Computed values

DFT-r2SCAN gives the (010) surface of IrAl3 (space group Cmcm) (9.5 Å film) a density of states within about 0.2 eV of the Fermi level of 0.405 states/eV per atom.